Computed values

Mg3Ir2RhIn3 (space group P-62m) by DFT (LDA) (remark: doubtful: it includes the strain energy of another functional's geometry) → formation energy from the elements -0.3 eV atom⁻¹
RaCd2As2 (space group P-3m1), Si substituting for As, 25% Si by DFT-HSE06 → theoretical highest occupied to lowest unoccupied eigenvalue gap 0.000 eV
MoRu2, film with its surfaces parallel to the (0001) planes, ≈13 Å thick, Ru → Fe substitution at the outermost Ru sites by DFT-HSE06 → total magnetic moment per atom 1.1 μB per atom
HfWS4(100) surface (space group P21), 11.3 Å slab by HSE03 → valence band maximum below the vacuum level 5.1 eV
ScZrSi(100) surface (space group P4/nmm), 8.0 Å slab by r2SCAN+rVV10 → surface energy per unit area 1.8 J m⁻²
Hf2Se3 (space group R-3), neutral missing hafnium atom (site 1 of 3), supercell size: 30 atoms by DFT-r2SCAN → mean outward NN displacement Δr around the defect 0.009 Å, greatest distance moved by any host atom 0.090 Å
TaOI2 (space group C2/m), nanosheet, 1 monolayer by r2SCAN+D3(BJ) → E_vac − E_CBM 4.0 eV
Hf4CN3 (space group C2/m), neutral missing hafnium atom (site 4 of 4), relative to the pure elements, supercell of 48 atoms by DFT-PBEsol → E_form 5.7 eV
Cd5ZnSe6 (space group P3m1), neutral missing selenium atom (site 6 of 6), relative to the pure elements, supercell of 36 atoms by DFT-PBEsol → E_form 2.9 eV
MnRh3Pt(010) surface (space group P21/m), 5.7 Å slab by PET-OMat-S (machine-learned potential) (remark: not the ground state) → surface energy per unit area 2.3 J m⁻²
BaCu2Al3 (space group Cmcm), gold substituting for copper, substituted fraction x = 1/8 by MACE-MPA-0 (machine-learned potential) → energy of substitution -0.6 eV
Cu4ZnAl(010) surface (space group C2/m), 3.5 Å slab by DFT (LDA) → E_vac − EF 4.6 eV
ordered CaBiO2I0.75Br0.25 (space group Cm) by MACE-MPA-0+D3(BJ) (machine-learned potential) → formation energy from the elements -2.1 eV atom⁻¹
Sn7Ge2Si5 (space group Imm2), bismuth substituting for tin (site 6 of 7), substituted fraction x = 1/14 by SevenNet-l3i5 (machine-learned potential) → energy of substitution 0.5 eV
Rb4AuICl2 (space group P2/m), O substituting for Cl (site 2 of 2), 1 in 8 by DFT-r2SCAN (remark: doubtful) → theoretical maximum gap around the Fermi energy 1.910 eV
FrCuO (space group Cmcm) by DFT-PBEsol → compression modulus 22 GPa